Computed values

Within HISS, interstitial B near the interface of HfO2/SiO2 on Si(001) (model 2) (0.0 Å into the amorphous SiO2 from interface 3, the second interface of SiO2 with HfO2, bonded to 2 O at charge +3, bonded to 2 Hf + 1 O at charge -1) (remark: one site in one model; a metastable level in HSE06; includes a wider rearrangement of the stack; not converged with the cell's size; its depth differs with its charge; the same calculation in HSE06 missed its lab check) is found to have a +3/+2 trap level above the silicon valence band edge of 0.08 eV. the N_2O≡Si• dangling bond with added S, near the Si₄O₅N₂/Si(001) interface (z = 4.1 Å into amorphous Si₄O₅N₂, with z = 0 at interface 1) was studied in HISS (remark: one site in one model; a lower structure may be missing; the passivant also bonds to other atoms; its rebonding leaves an atom further out short of a bond; the same calculation in HSE06 missed its lab check), where its +1/-1 trap level above the silicon valence band edge equals 0.46 eV. Within HSE06, V_Si near the SiO₂/Si(111) interface (depth 3.8 Å in Si (interface 2), site coordinated by 4 Si) (remark: one site in one model; one charge is only metastable; a nearby site is lower; a lower state of another sort isn't counted; this method missed its lab check) is found to have a -1/-2 trap level above the silicon valence band edge of 1.19 eV, a separation of the Si conduction-band bottom from the -1/-2 charge-state transition level, E_CBM − ε of -0.07 eV, a thermodynamic transition level ε(-1/-2) relative to the valence band maximum of amorphous SiO₂ of 4.84 eV and an E_CBM(a-SiO₂) − ε(-1/-2) of 2.63 eV.